Calculated properties

RPBE on r²SCAN geometries gives a substitutional Ir dopant (Ir_Ti) in titanium (P6₃/mmc) (remark: not checked against measurements) an E_sol(Ir) vs. bulk Ir of -1.15 eV.
r²SCAN on r²SCAN+rVV10 geometries gives one triplet O2 molecule in vitreous ZrSiO₄ (min.-energy site, 1 cell, d(center–nearest atom) = 2.75 Å in pristine glass, min. contact d(O···O) = 2.85 Å) (remark: not checked against measurements; a learned potential made the glass; the search can miss sites where the gas takes an electron or reacts) a dissolution energy (referenced to the free gas, negative if favorable) of -0.02 eV.
RPBE on r²SCAN geometries gives a Ta-for-Ti substitution (Ta_Ti) in titanium diboride (P6/mmm) (Δμi ≤ 0 and vacancy E_f ≥ 0 as the only bounds on the rich limits, no limits from other compounds) (remark: not checked against measurements; may not be converged with the cell's size) a Ta impurity formation energy in the Ti-rich limit, referenced to bulk Ta of 0.71 eV and a Ta impurity formation energy in the B-rich limit, referenced to bulk Ta of -2.39 eV.
PBEsol on r²SCAN geometries predicts that an excess Rh atom dissolved in OSG (SiCOH) with 1 methyl : 3 Si (q = +2, EF = Eg/2 above the VBM, average of the lowest-energy sites of all cells) (remark: not checked against measurements; the glass is a bond-switching model) has an E_sol vs. bulk Rh of 6.86 eV and an incorporation energy relative to an isolated Rh atom of 0.19 eV.
DFT-r2SCAN gives a Zn-for-O substitution (Zn_O) in iridium oxide (P4₂/mnm) (Δμi ≤ 0 and vacancy E_f ≥ 0 as the only bounds on the rich limits, no limits from other compounds) (remark: not checked against measurements) a Zn impurity formation energy in the Ir-rich limit, referenced to bulk Zn of 2.82 eV and a Zn impurity formation energy in the O-rich limit, referenced to bulk Zn of 4.25 eV.
PBEsol on r²SCAN geometries predicts that a Zn-for-Si substitution (Zn_Si) in titanium silicon carbide (P6₃/mmc) (remark: not checked against measurements) has a solution energy of Zn relative to bulk Zn and bulk Si of 0.93 eV.
PBEsol on r²SCAN geometries predicts that a Zr-for-Ta substitution (Zr_Ta) in tantalum disilicide (P6₂22) (remark: not checked against measurements) has a solution energy of Zr relative to bulk Zr and bulk Ta of -0.20 eV.
RPBE on r²SCAN geometries predicts that a Ta-for-Si substitution (Ta_Si) in dinickel silicide (Pnma) (remark: not checked against measurements) has a solution energy of Ta relative to bulk Ta and bulk Si of 1.55 eV.
optB86b-vdW on r²SCAN geometries predicts that interstitial Ta in Nb4N3 (I4/mmm) (remark: not checked against measurements; it pushes an atom of Nb off its site) has an E_sol(Ta) vs. bulk Ta of 7.46 eV.
r²SCAN+rVV10 on r²SCAN geometries gives a single W impurity atom in a bond-switched amorphous SiO₂ network at ordinary density (q = +2, EF = Eg/2 above the VBM, average of the lowest-energy sites of all cells) (remark: not checked against measurements; the glass is a bond-switching model) an E_sol vs. bulk W of 6.84 eV and an incorporation energy relative to an isolated W atom of -1.52 eV.
DFT-r2SCAN gives a Be-for-N substitution (Be_N) in ditantalum nitride (P-31m) (most favorable crystallographically distinct site) (remark: not checked against measurements) an E_sol(Be) vs. bulk Be and N₂ of 3.88 eV.
HSE06 on r²SCAN geometries predicts that an added Ni atom in a-Si:H (H content 10 at.%) (q = -1, EF = Eg/2 above the VBM, average of the lowest-energy sites of all cells) (remark: not checked against measurements; a learned potential made the glass; an electronic state is unsure; the glass settled further in some cells) has an incorporation energy relative to an isolated Ni atom of -3.36 eV.